DFT results

Cu [Fm-3m], F trapped at a vacancy, F next to 12 Cu | r2SCAN | shortest F-Cu interatomic distance 2.24 angstrom | off-centre distance of fluorine from the closest ideal copper site (vacated) 0.39 angstrom